NiFe₇ [#229] | r2SCAN | absorption of a small sphere in water (400 to 700 nm): 15 μm²/μm³ | absorption of a small sphere in water (700 to 1350 nm): 5.3 μm²/μm³
Ga₂La₈Ge [#12] | r2SCAN | absorption of a small sphere in water (400 to 700 nm): 15 μm²/μm³ | absorption of a small sphere in water (700 to 1350 nm): 4.2 μm²/μm³